Calculated properties

low-density non-crystalline InGaZnO4 (mass density 5.24 g/cm³), 96 O atoms, defect-free, quenched sample 8 | LAK on r2SCAN geometries (remark: such values missed their lab check; a learned potential made the glass) | average absolute nuclear quadrupole coupling constant C_Q of ¹⁷O across all sites 3.80 MHz | mean absolute ¹⁷O quadrupolar coupling constant C_Q over the 68 sites coordinated by 3 metal atoms 4.49 MHz | mean absolute ¹⁷O quadrupolar coupling constant C_Q over the 28 sites coordinated by 4 metal atoms 2.11 MHz
near-interface trivalent silicon (two N back bonds, one O back bond), Si4O5N2 on Si(001), 1.9 Å into the amorphous Si4O5N2 from interface 1, total charge 0, reaction: Si• + HCl → Si-Cl + H | HISS + transition-state theory with a kT/h prefactor (remark: one path at one site in one model; an end point may not be fully relaxed; not checked against measurements) | log10 of the ZPE-corrected forward rate constant in s⁻¹ at 125 °C 2.6 | log10 of the ZPE-corrected forward rate constant in s⁻¹ at 400 °C 7.0 | log10(k_reverse [s⁻¹]) at 125 °C, incl. ZPE 3.6 | log10(k_reverse [s⁻¹]) at 400 °C, incl. ZPE 7.7
beta-Si3N4 (space group P63/m), Si on N's site next to a vacancy of N, on the N site with 3 Si neighbours at a mean 1.74 Å and the N site with 3 Si neighbours at a mean 1.74 Å, net spin 0 μB at charge 0 and 1 μB at charge -1, in a metastable form at charge 0 | DD-r2SCAN (remark: one charge is never the lowest (negative U)) | configuration-coordinate difference ΔQ between the q = 0 and q = -1 equilibrium geometries 2.08 amu^½ Å | max. atomic displacement, 0/-1 0.18 Å
solid Zn2(C6H12NS2)4 (C6H12NS2 has SMILES CCN(C(=S)[S-])C(C)C), molecular crystal, space group P21/c, 2 formula units per primitive cell | rev-vdW-DF2 | density ρ 1.495 g/cm3 | unit cell dimension along the unique axis 14.849 Å | lowest Γ-point optical phonon wavenumber 28 cm-1
half-Heusler MgPtSb, r2SCAN structure | HSE | G/A (ballistic) across (001) 0.654 ×10¹⁵ S/m² | G/A (ballistic) across (110) 0.638 ×10¹⁵ S/m² | G/A (ballistic) across (111) 0.670 ×10¹⁵ S/m²
reaction Cu(hfac)(vtms)* → Cu(hfac)* + vtms* on Al-terminated θ-CuAl2(001) precovered with 5.5 CH3 per nm², 1.83 nm² cell, hfac: hexafluoroacetylacetonate, vtms: vinyltrimethylsilane, SiC5H12 | harmonic transition-state theory on rev-vdW-DF2 (remark: this method missed its lab check on clean surfaces' barriers; the saddle has no imaginary mode on a rigid slab; the surface itself rearranges; the layer rearranges into a higher form than its reference, and a lower one may exist; may be too fast, as any rise to the separated fragments isn't counted; further bonds break past the saddle) | base-10 logarithm of the reaction probability per incident gas molecule at 300 °C, if not blocked by the layer 0.0
[TiO(H2O)5]^2+ + C2H2O4 <=> [TiO(C2H2O4)(H2O)4]^2+ + H2O (aqueous), ligand, in any protonation state: oxalate | ωB97M-V/SMD//B3LYP-D4 with no outer waters (remark: not checked against measurements, and ωB97M-V/SMD's mean absolute error on binding constants is 8.1 log units) | log10 equilibrium constant (25 °C) -4.3 | Δ_rG⦵(25 °C) 24.5 kJ mol⁻¹
4H-SiC (space group No. 186), C_i–P_Si complex, 4H polytype, charge +1, spin 1, on the hexagonal site of Si, about Cs symmetry, nucleus: C with 4 Si at 1.85 to 1.89 Å, 2.73 Å from the atom with the most spin, mean of 2 alike | HSE | isotropic ¹³C hyperfine coupling constant 15.5 MHz | anisotropic ¹³C HFC A_aniso (A∥ = A_iso + 2A_aniso) 1.97 MHz | local spin population from Voronoi analysis 0.038 electrons | atomic s spin population ρ_s (PAW sphere) 0.005 electrons | local p-channel spin population (PAW-sphere projection) 0.018 electrons